Calculated properties

We ran r2SCAN+D3(BJ) on vacancy-ordered double perovskite cesium titanium(IV) chloride and found that its heat of formation is -2.2 eV per atom. Experiment gives it a formation enthalpy of -1797 kJ/mol.
When In3AlAsSb3 in Pmm2 is calculated with DFT-LDA, the heat of formation is -0.1 eV per atom.
We ran RPA@r2SCAN on PdTa2 in I4/mmm and found that its heat of formation is -0.2 eV per atom.
We ran GGA-PBEsol on Cu4NaP3 in R-3m and found that its heat of formation is -0.1 eV per atom.
When Zn2SnMgTe4 in C2/m is calculated with r²SCAN, the heat of formation is -0.4 eV per atom.
When TiPd3Zn2 in P4/mmm is calculated with r2SCAN+D3(BJ), the heat of formation is -0.6 eV per atom.
When CaTlO6I in P312 is calculated with r²SCAN, the heat of formation is -1.2 eV per atom.
We ran RPA@PBEsol on Mn2Al2Ge in P-3m1 (remark: doubtful: it includes the strain energy of another functional's geometry) and found that its heat of formation is -0.2 eV per atom.
When TaNi2Cu in Pmmm is calculated with DFT-LDA (remark: doubtful: it includes the strain energy of another functional's geometry), the heat of formation is -0.1 eV per atom.
When GaIn3P3As in Amm2 is calculated with HSE, the heat of formation is -0.4 eV per atom.
We ran r²SCAN on PbGe2Si3N8 in R-3m (remark: doubtful: two programs disagree under PBEsol) and found that its heat of formation is -0.2 eV per atom.
We ran r²SCAN on Hg3ZnS3Te in R3m and found that its heat of formation is -0.4 eV per atom.
We ran rVV10 on W2ZrS5Se in Cm and found that its heat of formation is -0.9 eV per atom.
We ran PET-OMat-S (machine-learned potential) on Fe6MnPdB4 in Amm2 and found that its heat of formation is -0.2 eV per atom.
When CrMg2SO8 in Amm2 is calculated with r²SCAN, the heat of formation is -2.2 eV per atom.
We ran r²SCAN on InGaAl2Sb4 in P-42m and found that its heat of formation is -0.2 eV per atom.
We ran GGA-PBEsol on KNaSeS in P3m1 and found that its heat of formation is -0.8 eV per atom.
When CuZr3N in Pmmm is calculated with GAM, the heat of formation is -0.4 eV per atom.
When Li3YAs2 in P-3m1 is calculated with optB88-vdW, the heat of formation is -1.1 eV per atom.
We ran DFT-LDA on Cd6S5Se in P31m (remark: doubtful: it includes the strain energy of another functional's geometry) and found that its heat of formation is -0.6 eV per atom.
We ran MACE-MPA-0 (machine-learned potential) on Cu2AgPt in Fm-3m and found that its heat of formation is 0.0 eV per atom.
We ran WC on Ga3AlAs2Bi2 in Cmm2 (remark: doubtful: it includes the strain energy of another functional's geometry) and found that its heat of formation is -0.1 eV per atom.
When W3Mo3Rh2 in P-4m2 is calculated with HSE, the heat of formation is 0.2 eV per atom.
We ran HSE on YInGaAlN4 in Pm and found that its heat of formation is -0.8 eV per atom.
When Ti3Fe3Ir3InGa2 in Imm2 is calculated with AM05, the heat of formation is -0.6 eV per atom.
We ran vdW-DF3-opt1 on ZnAuTi2 in I4/mmm and found that its heat of formation is -0.3 eV per atom.
We ran BEEF-vdW on BiIrTe in Pca2_1 and found that its heat of formation is -0.2 eV per atom.
When Ta3Te in Pm-3n is calculated with PET-OMAD-S (machine-learned potential), the heat of formation is 0.0 eV per atom.
When Zn3Hg4Se2Te5 in R3m is calculated with HSE, the heat of formation is -0.4 eV per atom.
When Ga5PdSc3 in P-62m is calculated with MS-B86bl, the heat of formation is -0.8 eV per atom.
We ran DFT-LDA on Al3Ir2Ca in P4/mmm and found that its heat of formation is -0.7 eV per atom.
We ran PET-OMat-S (machine-learned potential) on GeSiCSn in R3m and found that its heat of formation is 0.4 eV per atom.